First-principles data

1. amorphous SiO2 with 4.1 OH per nm², reaction O-[C5H13O2Si]* + Ru(EtCp)(dmpd) → O-Ru(EtCp)* + [C5H13O2Si]dmpd (Ru(EtCp)(dmpd) = (2,4-dimethylpentadienyl)(ethylcyclopentadienyl)ruthenium) at a full inhibitor layer of trimethoxy(propyl)silane (bound by Si(nPr)(OMe)3 + H* → SiC5H13O2* + CH4O; 2.8 per nm²), less one molecule per cell,, 1.45 nm² cell, gas at 10 Pa: transition-state theory on ωB97M-V//r2SCAN+rVV10 (remark: not checked against measurements; a higher saddle may lie on the way; from a constrained structure, not a true saddle; one patch of a glass that a learned potential made; the slab has a lower form; with estimated vibrations) log10 of the rate constant from the adsorbed state in s⁻¹ at 250 °C -15.9
2. a-Si3N4 surface bearing 4.3 NH2 groups and 4.3 NH groups per nm², reaction WF6 → WF5* + F* at a full inhibitor layer of acetylacetone (enol) (bound by Hacac + NH2* → C5H7O2* + NH3; 3.4 per nm²), less one molecule per cell,, 10 Pa gas pressure, 1.16 nm² cell: transition-state theory on HSE06-D3(BJ)//r2SCAN+rVV10 (remark: not checked against measurements; an unconfirmed saddle; its edge-sharing tetrahedra may be unusually reactive; one patch of a glass that a learned potential made; the slab has a lower form; with estimated vibrations) log10 of the rate constant from the adsorbed state in s⁻¹ at 400 °C -0.2